First-principles data

* Sc2RuIr, (110) film, about 9 Å thick, with Pt for the outermost Ir: PBEsol density of states N(E) averaged over approximately E_F ± 0.2 eV 0.676 states/eV per atom
* PdIrTe3 (Cmc21): r²SCAN density of states N(E) averaged over approximately E_F ± 0.2 eV 0.558 states/eV per atom